Relaxed structures from a DFT study of interstitial Na at the perfect screw dislocation in ZnTe (F-43m)

They can include metastable forms and reference structures, such as a clean host or a free molecule. Learned potentials proposed many of the starting structures, and made any amorphous part.

The defect in the dipole's cell (NaTe288Zn288, charge +3), relaxed in r2SCAN:
577
Lattice="22.9788 -21.1906 2.1604 22.2197 21.1906 -2.162 0 0 17.2967" pbc="T T T"
Zn 32.428 11.096 -0.958
Te 14.886 10.079 -0.898
Zn 29.882 7.624 -0.754
Te 29.915 10.249 -0.77
Te 17.38 13.616 -0.777
Zn 17.385 10.956 -0.742
Zn 27.394 14.606 -0.661
Te 19.924 6.559 -0.584
Te 27.415 6.688 -0.584
Te 22.409 10.128 -0.624
Zn 24.894 11.048 -0.634
Te 24.902 13.694 -0.593
Zn 19.878 14.493 -0.622
Zn 22.402 7.482 -0.546
Te 19.855 17.148 -0.499
Zn 19.942 3.913 -0.393
Zn 22.343 18.064 -0.42
Te 22.239 20.709 -0.114
Zn 25.066 0.467 0.017
Te 30.045 -0.415 0.054
Zn 17.654 0.365 0.052
Te 15.213 -0.563 0.155
Zn 22.72 -3.121 0.334
Te 6.103 3.156 0.345
Te 27.774 -3.942 0.435
Zn 30.274 -3.091 0.529
Zn 15.242 -3.175 0.569
Zn 38.695 3.864 0.627
Zn 8.556 4.099 0.64
Te 32.831 -7.492 0.845
Te 8.59 6.723 0.762
Te 38.044 -0.588 0.89
Zn 12.749 -6.654 0.99
Te 12.75 -4.029 0.987
Te 11.113 10.142 1.011
Zn 35.348 -6.699 1.125
Te 35.379 -4.033 1.093
Te 36.119 3.102 1.092
Zn 11.124 7.484 1.12
Zn 33.684 7.575 1.139
Zn 35.708 0.486 1.16
Te 33.697 10.203 1.171
Zn 13.629 10.967 1.231
Te 10.22 -7.458 1.283
Zn 37.885 -3.164 1.317
Te 13.679 2.939 1.404
Te 16.154 6.524 1.428
Te 31.166 6.757 1.383
Te 18.646 10.083 1.435
Zn 28.65 11.114 1.413
Zn 16.12 14.504 1.362
Zn 31.079 4.151 1.455
Zn 18.644 7.427 1.544
Te 26.164 10.194 1.52
Zn 21.137 10.988 1.525
Te 21.139 13.641 1.539
Te 28.669 13.754 1.475
Zn 7.671 -3.074 1.554
Zn 16.164 3.858 1.622
Te 23.674 6.621 1.627
Zn 26.145 7.554 1.578
Zn 23.63 14.55 1.575
Te 5.158 -3.936 1.662
Te 23.605 17.201 1.721
Te 21.226 3.039 1.803
Te 28.672 3.161 1.75
Zn 23.683 3.981 1.806
Zn 40.351 0.338 1.867
Te 7.426 -0.41 1.972
Zn 2.483 0.468 2.069
Te 18.913 -0.525 2.238
Te 26.354 -0.433 2.207
Zn 13.818 0.309 2.212
Zn 21.361 0.408 2.171
Zn 28.774 0.552 2.176
Te 21.601 -18.157 2.48
Zn 24.086 -17.206 2.458
Te 24.001 -3.992 2.519
Zn 18.979 -3.163 2.537
Zn 9.69 0.694 2.45
Zn 4.834 4.037 2.519
Te 24.053 -14.568 2.643
Zn 26.478 -3.078 2.556
Zn 19.021 -13.765 2.732
Zn 26.546 -13.647 2.699
Zn 21.523 -10.203 2.732
Te 21.528 -7.555 2.699
Zn 24.016 -6.642 2.679
Te 16.505 -4.071 2.721
Te 40.038 2.962 2.672
Te 19.027 -11.12 2.818
Te 26.551 -11 2.754
Te 29.066 -7.444 2.802
Zn 16.514 -6.704 2.838
Te 31.618 -3.898 2.772
Te 9.861 3.255 2.831
Te 16.508 -14.676 2.897
Zn 29.048 -10.1 2.881
Zn 31.578 -6.585 2.963
Zn 14.005 -10.186 3.069
Te 14.01 -7.554 3.116
Zn 34.15 -3.156 3.238
Zn 11.511 -3.08 3.18
Te 36.602 -7.564 3.321
Zn 34.928 4.079 3.294
Te 12.386 6.575 3.336
Te 34.954 6.689 3.271
Te 34.523 -0.465 3.415
Te 14.886 10.079 3.423
Zn 32.429 11.093 3.369
Zn 8.96 -6.556 3.488
Te 11.648 -0.49 3.454
Zn 12.436 3.919 3.456
Te 17.383 13.614 3.535
Te 39.076 -4.021 3.552
Te 8.978 -3.905 3.645
Te 32.396 3.301 3.596
Zn 14.901 7.421 3.55
Zn 29.886 7.617 3.565
Te 29.917 10.244 3.553
Zn 17.386 10.955 3.572
Na 37.961 0.7 3.729
Te 19.922 6.559 3.725
Te 27.417 6.686 3.738
Te 22.407 10.13 3.689
Zn 24.892 11.049 3.684
Te 24.901 13.696 3.721
Zn 19.877 14.503 3.696
Zn 27.393 14.606 3.658
Zn 41.57 -3.168 3.827
Zn 32.295 0.751 3.826
Te 17.47 2.987 3.846
Zn 22.4 7.483 3.772
Te 19.856 17.161 3.819
Zn 3.875 -3.074 3.856
Zn 19.94 3.913 3.924
Zn 27.396 4.056 3.897
Zn 22.346 18.071 3.901
Te 24.956 3.098 3.989
Te 41.456 -0.513 4.125
Te 3.728 -0.43 4.191
Zn 43.947 0.417 4.224
Zn 6.168 0.541 4.182
Te 22.222 20.715 4.195
Zn 25.07 0.467 4.324
Te 22.627 -0.481 4.359
Te 30.082 -0.407 4.386
Zn 17.653 0.363 4.374
Te 15.212 -0.564 4.478
Te 25.34 -18.091 4.595
Zn 20.35 -17.271 4.695
Te 20.247 -4.04 4.71
Zn 22.721 -3.121 4.654
Te 6.095 3.153 4.667
Zn 22.789 -13.707 4.818
Te 27.778 -3.938 4.759
Te 20.288 -14.634 4.869
Te 27.804 -14.515 4.862
Te 22.789 -11.062 4.889
Zn 25.283 -10.148 4.907
Te 25.291 -7.497 4.856
Zn 20.266 -6.682 4.858
Zn 27.782 -6.599 4.935
Zn 15.242 -3.176 4.893
Zn 30.278 -3.086 4.853
Zn 17.778 -10.222 4.997
Te 17.777 -7.585 4.988
Zn 38.756 3.931 4.975
Zn 8.55 4.094 4.963
Zn 15.264 -13.72 5.098
Zn 30.294 -13.616 5.06
Te 30.306 -10.973 5.067
Te 8.585 6.718 5.085
Te 15.27 -11.088 5.196
Te 32.827 -7.495 5.174
Zn 32.824 -10.161 5.292
Zn 12.749 -6.656 5.315
Te 12.75 -4.03 5.311
Te 11.111 10.134 5.335
Te 35.372 -4.041 5.444
Te 36.157 3.084 5.41
Zn 11.121 7.476 5.444
Zn 35.344 -6.706 5.461
Zn 33.686 7.573 5.47
Te 33.698 10.2 5.5
Te 10.221 -7.46 5.609
Zn 13.628 10.95 5.558
Zn 37.881 -3.185 5.744
Zn 35.661 0.475 5.714
Te 13.678 2.935 5.727
Te 16.154 6.517 5.749
Te 31.165 6.759 5.708
Te 18.654 10.061 5.742
Zn 28.647 11.115 5.732
Zn 16.151 14.419 5.714
Zn 31.077 4.154 5.78
Te 26.161 10.194 5.84
Zn 21.14 10.979 5.842
Te 21.148 13.633 5.848
Te 28.666 13.755 5.795
Zn 7.672 -3.075 5.872
Zn 16.163 3.852 5.944
Te 23.671 6.621 5.946
Zn 18.648 7.409 5.86
Zn 26.142 7.554 5.897
Zn 23.637 14.548 5.893
Te 5.158 -3.935 5.975
Te 23.621 17.2 6.032
Te 21.223 3.04 6.122
Te 28.669 3.164 6.074
Zn 23.681 3.981 6.124
Te 7.427 -0.411 6.282
Zn 40.268 0.378 6.394
Zn 2.471 0.469 6.383
Te 37.878 -0.682 6.511
Te 26.338 -0.435 6.519
Zn 13.818 0.305 6.536
Zn 21.361 0.409 6.487
Zn 28.753 0.554 6.479
Te 18.913 -0.526 6.559
Te 21.595 -18.15 6.818
Zn 24.084 -17.21 6.784
Te 23.996 -3.992 6.841
Zn 9.692 0.69 6.762
Zn 4.833 4.035 6.844
Zn 18.978 -3.164 6.859
Zn 26.471 -3.079 6.874
Te 24.051 -14.57 6.967
Zn 26.543 -13.65 7.023
Te 21.528 -7.552 7.022
Zn 24.015 -6.641 7.002
Te 16.505 -4.073 7.045
Te 40.056 2.979 7.012
Zn 19.037 -13.753 7.063
Te 19.03 -11.111 7.142
Te 26.549 -11.004 7.078
Zn 21.527 -10.198 7.056
Te 29.06 -7.449 7.128
Te 31.599 -3.908 7.104
Te 16.512 -14.637 7.227
Zn 29.045 -10.106 7.205
Zn 16.514 -6.706 7.162
Te 9.859 3.251 7.152
Zn 31.569 -6.595 7.29
Zn 14.006 -10.19 7.396
Te 14.01 -7.557 7.442
Zn 11.51 -3.081 7.503
Te 36.611 -7.583 7.65
Zn 34.123 -3.165 7.57
Zn 34.943 4.043 7.649
Te 34.957 6.661 7.595
Te 12.383 6.566 7.66
Te 14.888 10.057 7.747
Zn 32.425 11.098 7.693
Zn 8.958 -6.555 7.81
Te 11.645 -0.491 7.778
Te 34.37 -0.473 7.836
Zn 12.435 3.911 7.78
Te 39.138 -4.124 7.932
Te 32.387 3.308 7.927
Zn 14.899 7.403 7.875
Zn 29.878 7.624 7.884
Te 29.912 10.25 7.875
Zn 17.404 10.883 7.897
Te 17.427 13.525 7.859
Te 8.976 -3.904 7.966
Te 22.406 10.126 8.011
Zn 24.891 11.047 8.007
Te 24.902 13.695 8.043
Zn 19.904 14.465 8.021
Zn 27.394 14.606 7.981
Te 19.921 6.556 8.05
Te 27.411 6.688 8.061
Zn 22.4 7.479 8.095
Te 19.913 17.12 8.138
Zn 41.606 -3.197 8.175
Zn 3.888 -3.073 8.173
Zn 32.172 0.774 8.215
Te 17.47 2.985 8.17
Zn 19.941 3.91 8.248
Zn 27.388 4.058 8.219
Zn 22.389 18.062 8.223
Te 24.949 3.099 8.311
Te 41.534 -0.537 8.504
Te 3.743 -0.429 8.494
Zn 6.181 0.541 8.494
Te 22.299 20.708 8.509
Zn 44 0.42 8.569
Zn 25.06 0.468 8.641
Te 22.618 -0.481 8.68
Te 29.988 -0.421 8.718
Zn 17.654 0.362 8.697
Te 15.212 -0.566 8.802
Te 25.339 -18.092 8.921
Zn 20.331 -17.258 9.025
Te 20.244 -4.041 9.034
Zn 22.717 -3.121 8.978
Te 6.097 3.152 8.99
Zn 22.794 -13.703 9.145
Te 27.757 -3.947 9.083
Te 20.295 -14.623 9.2
Te 27.802 -14.517 9.186
Te 22.788 -11.06 9.214
Zn 25.282 -10.149 9.232
Te 25.283 -7.5 9.18
Zn 20.264 -6.683 9.183
Zn 15.241 -3.177 9.217
Zn 30.251 -3.094 9.177
Zn 17.777 -10.224 9.325
Te 17.775 -7.586 9.313
Zn 27.773 -6.606 9.26
Zn 38.771 3.867 9.267
Zn 8.552 4.09 9.286
Zn 15.265 -13.725 9.45
Zn 30.293 -13.62 9.384
Te 30.304 -10.977 9.391
Te 8.583 6.713 9.409
Te 15.268 -11.092 9.526
Te 32.828 -7.502 9.497
Zn 32.824 -10.169 9.616
Zn 12.748 -6.656 9.639
Te 12.748 -4.03 9.635
Te 36.189 3.056 9.746
Te 11.106 10.122 9.659
Zn 35.349 -6.724 9.783
Te 35.38 -4.053 9.77
Zn 11.119 7.467 9.768
Zn 33.683 7.572 9.785
Te 33.696 10.2 9.819
Te 10.218 -7.457 9.933
Zn 13.625 10.924 9.88
Zn 35.691 0.486 9.985
Te 31.156 6.775 10.029
Zn 16.172 14.284 10.02
Zn 37.922 -3.368 10.122
Te 13.679 2.932 10.052
Zn 31.06 4.176 10.103
Te 16.154 6.511 10.077
Te 18.659 10.045 10.087
Zn 28.644 11.117 10.058
Te 28.664 13.757 10.121
Zn 7.675 -3.074 10.196
Zn 18.651 7.397 10.194
Zn 26.14 7.555 10.223
Te 26.158 10.196 10.165
Zn 21.145 10.964 10.172
Te 21.16 13.616 10.183
Zn 23.646 14.541 10.221
Te 5.162 -3.934 10.299
Zn 16.164 3.848 10.271
Te 23.669 6.622 10.272
Te 21.222 3.041 10.45
Te 28.658 3.168 10.398
Te 23.636 17.192 10.365
Zn 23.679 3.981 10.451
Te 7.434 -0.408 10.601
Zn 40.438 0.413 10.726
Zn 2.53 0.476 10.699
Te 26.301 -0.439 10.849
Zn 21.361 0.409 10.815
Zn 28.703 0.558 10.816
Te 37.994 -0.722 10.883
Te 18.913 -0.526 10.885
Zn 13.82 0.304 10.861
Te 21.603 -18.147 11.141
Zn 24.087 -17.208 11.112
Zn 9.699 0.691 11.081
Te 23.988 -3.995 11.167
Zn 18.978 -3.164 11.185
Zn 26.463 -3.082 11.203
Zn 4.84 4.038 11.169
Te 24.054 -14.569 11.294
Zn 26.544 -13.651 11.348
Te 21.524 -7.555 11.348
Zn 24.01 -6.644 11.328
Te 40.062 2.974 11.346
Zn 19.027 -13.759 11.391
Te 26.546 -11.006 11.402
Zn 21.523 -10.201 11.382
Te 16.504 -4.072 11.37
Te 31.574 -3.927 11.418
Te 19.027 -11.116 11.469
Zn 29.042 -10.112 11.529
Te 29.051 -7.457 11.451
Zn 16.514 -6.705 11.488
Te 9.862 3.251 11.476
Te 16.515 -14.675 11.557
Zn 31.56 -6.611 11.611
Zn 14.004 -10.188 11.722
Te 14.009 -7.556 11.766
Zn 11.51 -3.082 11.828
Zn 34.088 -3.188 11.877
Zn 34.951 4.056 11.932
Te 34.952 6.671 11.91
Te 36.608 -7.612 11.97
Te 34.238 -0.479 12.002
Te 12.384 6.566 11.986
Zn 32.425 11.097 12.015
Zn 8.956 -6.552 12.136
Te 11.648 -0.492 12.102
Zn 12.436 3.912 12.104
Te 14.887 10.057 12.076
Te 39.222 -4.272 12.218
Te 32.38 3.342 12.241
Zn 14.9 7.404 12.201
Zn 29.877 7.627 12.214
Te 29.911 10.252 12.2
Zn 17.403 10.881 12.24
Te 17.426 13.524 12.213
Te 8.974 -3.901 12.294
Te 22.408 10.125 12.346
Zn 24.892 11.047 12.336
Zn 19.908 14.452 12.348
Zn 27.394 14.607 12.311
Zn 32.088 0.821 12.44
Te 19.922 6.556 12.387
Te 27.41 6.69 12.387
Zn 22.401 7.478 12.425
Te 24.902 13.694 12.378
Zn 41.663 -3.24 12.476
Zn 3.9 -3.073 12.501
Te 17.471 2.986 12.498
Zn 27.386 4.061 12.548
Te 19.918 17.105 12.473
Te 24.948 3.099 12.639
Zn 19.942 3.91 12.579
Zn 22.392 18.054 12.551
Te 41.683 -0.578 12.789
Te 3.767 -0.428 12.825
Zn 6.201 0.545 12.822
Te 22.333 20.701 12.843
Zn 44.115 0.431 12.878
Te 22.614 -0.481 13.012
Te 29.964 -0.424 13.037
Zn 17.656 0.363 13.024
Zn 25.054 0.469 12.983
Te 15.214 -0.564 13.128
Te 25.35 -18.089 13.246
Zn 22.716 -3.122 13.306
Te 6.106 3.155 13.315
Zn 20.342 -17.263 13.35
Te 20.243 -4.041 13.361
Te 27.758 -3.946 13.409
Te 20.296 -14.627 13.525
Te 27.804 -14.515 13.512
Zn 22.793 -13.703 13.469
Te 22.788 -11.061 13.539
Te 25.283 -7.5 13.505
Zn 20.263 -6.684 13.509
Zn 15.241 -3.176 13.542
Zn 30.256 -3.099 13.506
Zn 17.775 -10.225 13.65
Zn 25.281 -10.149 13.557
Te 17.774 -7.587 13.639
Zn 27.773 -6.606 13.585
Zn 38.727 3.866 13.594
Zn 8.558 4.096 13.611
Zn 30.294 -13.621 13.709
Te 30.302 -10.979 13.716
Te 8.589 6.72 13.735
Zn 15.265 -13.731 13.761
Te 15.268 -11.096 13.848
Te 32.819 -7.512 13.817
Te 37.934 -0.701 13.773
Zn 32.821 -10.176 13.94
Zn 12.747 -6.655 13.964
Te 12.749 -4.029 13.96
Te 11.112 10.134 13.984
Zn 35.338 -6.743 14.098
Te 35.349 -4.077 14.058
Zn 35.573 0.493 14.089
Te 36.137 3.07 14.059
Zn 11.124 7.478 14.093
Zn 33.683 7.575 14.107
Te 33.696 10.203 14.141
Zn 13.629 10.95 14.203
Te 10.218 -7.457 14.256
Zn 37.886 -3.37 14.254
Zn 16.144 14.437 14.312
Te 13.68 2.936 14.378
Zn 31.062 4.175 14.433
Te 16.155 6.517 14.404
Te 31.158 6.775 14.356
Te 18.655 10.059 14.43
Zn 28.647 11.116 14.385
Te 28.666 13.756 14.448
Zn 7.673 -3.072 14.527
Zn 18.649 7.408 14.527
Te 26.161 10.195 14.493
Zn 21.144 10.973 14.504
Te 21.15 13.624 14.525
Te 5.16 -3.934 14.634
Zn 16.165 3.853 14.597
Te 23.672 6.622 14.601
Zn 26.143 7.555 14.552
Zn 23.638 14.543 14.553
Te 28.661 3.167 14.723
Te 23.62 17.194 14.706
Te 21.224 3.041 14.779
Zn 23.682 3.981 14.78
Te 7.429 -0.407 14.941
Zn 40.376 0.389 14.886
Zn 2.555 0.476 15.031
Zn 21.362 0.41 15.147
Te 18.913 -0.525 15.213
Te 26.317 -0.437 15.184
Zn 13.82 0.307 15.185
Zn 28.724 0.558 15.158
Zn 24.096 -17.204 15.439
Zn 9.694 0.694 15.42
Te 21.613 -18.152 15.466
Te 23.993 -3.995 15.493
Zn 18.978 -3.163 15.511
Zn 26.468 -3.08 15.532
Zn 4.846 4.043 15.494
Te 24.056 -14.566 15.618
Zn 19.021 -13.766 15.713
Zn 26.547 -13.647 15.673
Te 26.549 -11.001 15.727
Zn 21.521 -10.204 15.706
Te 21.525 -7.557 15.673
Zn 24.011 -6.644 15.653
Te 16.504 -4.071 15.695
Te 31.602 -3.912 15.739
Te 40.006 2.921 15.652
Te 19.025 -11.121 15.793
Te 29.059 -7.449 15.774
Zn 16.514 -6.704 15.812
Te 9.863 3.255 15.804
Te 16.506 -14.678 15.877
Zn 29.045 -10.105 15.854
Zn 31.57 -6.597 15.934
Zn 14.005 -10.189 16.043
Te 14.01 -7.556 16.089
Zn 34.129 -3.168 16.198
Zn 11.51 -3.08 16.153
Zn 34.926 4.07 16.244
Te 34.95 6.682 16.235
Te 36.608 -7.583 16.29
Te 34.426 -0.475 16.294
Te 12.387 6.575 16.31
Te 11.649 -0.491 16.426
Zn 12.438 3.919 16.429
Zn 8.957 -6.553 16.461
Te 39.124 -4.103 16.475
Zn 14.902 7.421 16.524
Te 8.976 -3.902 16.62
Te 32.386 3.307 16.557
Zn 32.22 0.759 16.718
Zn 41.614 -3.216 16.771
Zn 3.886 -3.073 16.834
Te 17.471 2.988 16.822
Zn 27.393 4.058 16.874
Te 41.624 -0.559 17.013
Te 24.954 3.098 16.966
Te 3.749 -0.43 17.175
Zn 44.068 0.417 17.17
Zn 6.185 0.543 17.161
Te 22.624 -0.481 17.339
Te 25.357 -18.088 17.571
Zn 20.299 -17.298 17.666
Te 20.246 -4.04 17.685
Te 20.282 -14.652 17.844
Te 27.809 -14.51 17.836
Zn 22.782 -13.715 17.791
Te 25.287 -7.5 17.829
Zn 20.265 -6.683 17.832
Te 22.785 -11.069 17.862
Zn 25.278 -10.151 17.881
Zn 27.779 -6.602 17.909
Zn 30.299 -13.613 18.033
Te 30.309 -10.97 18.04
Zn 17.776 -10.224 17.972
Te 17.776 -7.586 17.962
Zn 15.264 -13.726 18.082
Te 15.268 -11.093 18.17
Zn 32.828 -10.158 18.264
